Computed values

[PBEsol] trigonal Ga₂Rh₃Mn (P3̄m1, #164), ↑↓↑↓ spin order: largest spin moment on one atom = 3.584 μB, density of states within about 0.4 eV of the Fermi level = 0.393 states/eV per atom
[HSE06] hexagonal Al₂VTi₃N₂ (P6̄m2, #187) (remark: doubtful: it includes the strain energy of another functional's geometry): energy relative to the P3m1 order = 1.397 meV/atom
[rVV10] C10H16N2O3Te4 (C2/c): calculated smallest direct gap = 1.657 eV
[r²SCAN+D3(BJ)] trigonal Pt₂SnS₂Se₄ (P3m1, #156), uniaxially strained by -2.4% along [11̄00]: lattice constant a = 3.640 Å, lattice constant c = 16.79 Å, density = 7.546 g/cm³, mean distance to the nearest neighbour = 2.505 Å, shortest distance from Sn to its first shell of neighbours = 2.561 Å, longest distance from Sn to its first shell of neighbours = 2.673 Å
[HSE06] Cu2NiSn (P4/mmm), -3% uniaxial strain along [110]: calculated band gap = 0.0 eV
[r²SCAN+D3(BJ)] trigonal bismuth monosulfide (P3̄m1, #164): lattice constant a = 4.094 Å, lattice constant c = 22.78 Å, density = 7.264 g/cm³, mean distance to the nearest neighbour = 2.821 Å [measured: BiS (phase not stated): density = 7.7 g/cm³]
[SOGGA11] cubic Sc₄P₃Bi (Pm3̄m, #221): formation energy = -1.4 eV/atom
[CHGNet 0.3.0 (machine-learned potential)] D022 titanium trialuminide (I4/mmm, #139): bulk modulus = 85 GPa [measured: bulk modulus = 105.6 GPa (tI8, polycrystal, average of single-crystal constants)]
[vdW-DF2] FeCo4Pt6Rh (Pmm2) (remark: doubtful: it includes the strain energy of another functional's geometry): formation energy = 0.1 eV/atom
[WC] tetragonal Co₅V₄Sb₅ (I4̄, #82), (100) biaxial strain, ε = +2% (remark: doubtful): electron effective mass = 1.05 m_e
[mBEEF] tetragonal Fe₄Ni₃ (I4/mmm, #139) (remark: doubtful: it includes the strain energy of another functional's geometry): formation energy = 0.0 eV/atom
[RPA@r²SCAN] trigonal Hg₂MgF₆ (P3̄1m, #162) (remark: doubtful: it includes the strain energy of another functional's geometry): formation energy = -2.2 eV/atom
[DD-RSH-CAM] BaCaNH (P63mc): calculated band gap = 3.0 eV
[r²SCAN0] triclinic C₁₄H₁₀N₄O₄ (P1̄, #2), uniaxially strained by -1.6% along [100]: calculated smallest direct gap = 5.185 eV
[PBEsol] tetragonal CoNi₂Mn (I4/mmm, #139): volume = 11 Å³/atom
[r2SCAN] cubic InPtTi₆ (Pm3̄, #200), external pressure of 1.5 GPa: density of states within about 0.2 eV of the Fermi level = 1.057 states/eV per atom
[r2SCAN] trigonal Sn₇In₂ (P3̄1m, #162), (0001) biaxial strain, ε = +1%: lattice constant a = 5.849 Å, lattice constant c = 8.387 Å, density = 7.089 g/cm³, mean distance to the nearest neighbour = 3.355 Å, shortest distance from In to its first shell of neighbours = 3.377 Å, longest distance from In to its first shell of neighbours = 3.441 Å
[HSE06] monoclinic PtBa₄OI₂ (P2/m, #10) (remark: doubtful: it includes the strain energy of another functional's geometry): formation energy = -1.6 eV/atom
[PET-OMat-S (machine-learned potential)] monoclinic Ag₂MgSiTeSe₃ (Cm, #8) (remark: without LO-TO splitting): highest zone-center phonon = 382 cm-1
[HSE06] 87R-silicon carbide, uniaxially strained by +1.5% along [11̄00], zero transverse strain: calculated smallest direct gap = 4.056 eV, energy relative to the unstrained cell = 3.725 meV/atom, uniaxial stress, positive in tension = 7.661 GPa [measured: unstrained SiC (cubic, F-43m): smallest direct gap = 6.0 eV (300 K)]
[PBEsol] Y2Co4SiGe (Amm2), spins alternating (110) planes: density = 7.008 g/cm³, mean distance to the nearest neighbour = 2.412 Å
[HLE17] monoclinic Cu₃CdTi₈ (C2/m, #12): density of states within about 0.4 eV of the Fermi level = 1.203 states/eV per atom
[r²SCAN+D3(BJ)] hexagonal TiWS₂Se₂ (P6̄m2, #187), (0001) biaxial strain, ε = -1.2% (remark: doubtful: the average over energy may be far from the value at the Fermi level itself, and can even change the other way): density of states within about 0.2 eV of the Fermi level = 0.366 states/eV per atom
[PBEsol] monoclinic Sn₂Be₂P₃Sb (C2, #5) (remark: doubtful: the gap is so narrow that the bands may be inverted): hole mass (harmonic mean over directions) = 0.161 m_e